formula; system; method; remark; apparent carrier density 1/(e·abs(⟨R_H⟩)) at 295 K [×10²² cm⁻³]; μ_H/λ at 295 K (mean free path λ in nm) [cm² V⁻¹ s⁻¹]
fluorite-type lutetium dihydride; after r2SCAN structural relaxation; HSE06 + Boltzmann transport with a constant mean free path; the same calculation in r2SCAN missed its lab check; 48.0; 0.0936
hafnium tin carbide MAX phase; after r2SCAN structural relaxation; LAK + Boltzmann transport with a constant mean free path; the same calculation in r2SCAN missed its lab check; 5.03; 0.906